Simulation summary

With optB88-vdW, we obtain for ordered MoS1.5Te0.25Se0.25 (P1, No. 1) (remark: doubtful: it includes the strain energy of another functional's geometry) an energy of mixing from Mo2S3Te and Mo2S3Se in the Cm structure of 0.342 meV/atom.